Simulation summary

[r²SCAN] (110) Cs5HF4 surface in I4/m, 6.7 Å slab (remark: doubtful): computed smallest direct gap = 3.560 eV